DFT results

| crystal | space group | system | method | remark | result |
|---|---|---|---|---|---|
| MoW2TaP4(11-20) slab | P-6m2 | 8.1 Å slab | HSE06 | - | computed bandgap energy 0.00 eV |
| ZnBa2Si2O7 | C2/c | point defect H_O (site 4 of 4), 1 out of 14 | AM05 | - | net spin magnetisation per cell 1 μB; largest on-site spin moment 0.314 μB |
| NiRhP | P4/nmm | point defect Al_Ni, 1 out of 8 | r2SCAN+rVV10 | - | ΔE_sub 1.72 eV |
| AlIn2As3(1 0 0) slab | C2 | 12.6 Å slab | HSE06 | - | average nearest-neighbor distance ⟨d_NN⟩ 2.513 Å; extent of the slab's atomic coordinates along the surface normal 11.13 Å; minimum interatomic distance 2.429 Å |
| ordered MgAl0.5Ga1.5O4 | R-3m | - | PBEsol | - | directional harmonic mean hole mass ⟨1/m_h*⟩⁻¹ 1.404 m_e; isotropic shear modulus μ (Hill approximation) 82.49 GPa; Hill-averaged Young's modulus 214.7 GPa; maximum phonon frequency at Γ (simulation cell) 693.9 cm^-1; alloy formation enthalpy from the Fd-3m parent compounds MgAl2O4 and MgGa2O4 5.246 meV/atom; polycrystalline Poisson's ratio ν (Hill average) 0.301 |
| AgBa2Si | R3m | - | PBEsol | - | bulk modulus B_0 15 GPa |
| Pt2Rh4Sc2B(1 0 1) slab | I4/mmm | 4.6 Å slab | PBEsol | - | mean density of states in a window of roughly ±0.2 eV centred on E_F 1.080 states/eV per atom |
| VCoSi | P63mc | (11-20) surface, 7.7 Å film | r2SCAN | - | mean density of states in a window of roughly ±0.2 eV centred on E_F 0.950 states/eV per atom |
| ordered Hf0.25Zr0.75Co | Pmmm | - | PBEsol | - | mean density of states in a window of roughly ±0.4 eV centred on E_F 1.094 states/eV per atom |
| Al5Pd2Ba | Immm | - | HSE06 | doubtful: it includes the strain energy of another functional's geometry | formation energy -0.71 eV per atom |
| ordered BiSbSe1.5Te1.5 | C2/m | neutral point defect F_i, relative to the pure elements, supercell of 30 atoms | SevenNet-l3i5 (machine-learned potential) | doubtful: it includes the strain energy of another functional's geometry | formation enthalpy -2.12 eV |
| RuIr3 | P-6m2 | Pd substituting for Ir (next to 12 Ir), 1 in 27 | PBEsol | - | ΔE_sub 0.30 eV |